Computed values

* LiAgGa2S4 (space group I-42m): HSE06 theoretical E_g^dir 2.579 eV
* TiSn5In2O2 (space group I4/mmm): LDA (remark: doubtful: it includes the strain energy of another functional's geometry) formation enthalpy -0.4 eV/atom
* monoclinic ordered In₀.₅Ga₀.₅S₀.₅Te₀.₅ (space group Pm), (001) biaxial strain, ε = -1%: PBEsol a-axis length 4.753 Å, cell parameter along the b axis 4.012 Å, length of lattice vector c 10.65 Å, density ρ 5.627 g/cm³, average distance from each atom to its closest neighbor 2.535 Å, shortest S–neighbor distance in the first coordination shell 2.336 Å
* Al4PAsSb2 (space group Amm2): SevenNet-0 (machine-learned potential) bulk modulus B 61 GPa
* hexagonal GaMo₂C (space group P6₃/mmc), lattice parameters set to Hf₂GaC values: PBEsol phonon-limited in-plane resistivity ρ_ab at 300 K 51.05 μΩ-cm, c-axis resistivity due to electron-phonon scattering at 300 K 172.1 μΩ-cm, λ_ep 1.059, electronic mean free path ℓ at 300 K 1.724 nm
* cubic Mn₂WSi (space group Fm3̄m): mBEEF formation enthalpy -0.2 eV/atom
* hexagonal GaInO₃ (space group P6₃/mmc), +0.75% shear, axes [0001] and [112̄0]: PBEsol ε(0) 13
* tetragonal ZnCd₂Se₂Te (space group I4̄m2): LMBJ electron effective mass m* 0.16 m_e
* trigonal Al₂ZnGeO₆ (space group P3̄m1): MACE-MPA-0+D3(BJ) (machine-learned potential) formation enthalpy -2.3 eV/atom
* tetragonal magnesium germanium nitride (MgGeN₂) (space group I4̄2d): PBEsol formation enthalpy -0.7 eV/atom
* monoclinic ordered Cd₀.₂₅Hg₀.₂₅Zn₀.₅Te (space group Cm), ε_[100] = +2%, uniaxial: PBEsol lowest ω_opt(Γ) (< 0 if imaginary) 25.90 cm-1
* monoclinic Sn₃CaSrO₈ (space group Cm): HSE06 theoretical band gap 4.2 eV
* Ba3In3Ge2SbO14 (space group P321): PBEsol modulus of rigidity (Hill average) 19.96 GPa, Young's modulus (Voigt–Reuss–Hill average) 55.61 GPa, elastic modulus C11 110.2 GPa, elastic modulus C12 75.92 GPa, elastic modulus C13 63.21 GPa
* trigonal Pb₂MgSSe₂ (space group P3̄m1): TM electron effective mass m* 0.26 m_e
* tetragonal vanadium digermanide (VGe₂) (space group I4/mmm), +5.4% shear, axes [001] and [110]: PBEsol+DMFT maximum long-time d-shell magnetic moment in the paramagnetic phase 0.208 μB, maximum equal-time d-shell moment 1.906 μB, quasi-particle mass in units of the bare band mass 1.257
* SrCO3 (space group C2/m), on the lattice of BaCO3: vdW-DF-cx theoretical band gap 3.8 eV
* WC-type tantalum carbide, +2.25% shear, axes [112̄0] and [11̄00]: PBEsol (remark: without LO-TO splitting) ω_max(Γ) 523 cm-1
* tetragonal HfCaN₂ (space group I4₁/amd): PBEsol modulus of rigidity (Hill average) 88.90 GPa, Young's modulus (Voigt–Reuss–Hill average) 229.2 GPa, elastic modulus C11 386.3 GPa, elastic modulus C12 89.96 GPa, elastic modulus C13 84.12 GPa, elastic modulus C33 342.8 GPa
* trigonal Co₉TiTa₂ (space group P3̄m1), (0001) biaxial strain, ε = +3%: HSE06 theoretical band gap 0.0 eV
* NbOsBi (space group F-43m): mTASK hole effective mass (harmonic mean over directions) 0.486 m_e
* rhombohedral In₇NAs₆ (space group R3m): r2SCAN atomic volume 27 Å^3/atom
* 3R-WS2 (space group R3m), +3% shear strain between [1-100] and [11-20]: HSE06+D3(BJ) theoretical band gap 1.6 eV [experimental value: unstrained WS2 (3R, R3m): optical gap 2.07 eV]
* rhombohedral W₂Nb₂O₁₁ (space group R3̄m): DD-r2SCANH theoretical band gap 4.6 eV
* hexagonal CdBaCO₃F₂ (space group P6₃/m): SevenNet-0 (machine-learned potential) atomic volume 14 Å^3/atom